Q: What does r2SCAN give for LaNbSe4 in #88?
A: The effective mass of electrons is 1.49 m_0.

Task: estimate the HISS result for Sr2Ca2Mg2SbAsP2 in #8.
Answer: effective mass of electrons 0.33 m_0

Q: What does PBEsol give for Cd3Mg3S2Se4 in #156?
A: The effective mass of electrons is 0.15 m_0.

Task: estimate the r2SCAN+D3(BJ) result for Ca2InO3Cl in P4/nmm.
Answer: effective mass of electrons 0.43 m_0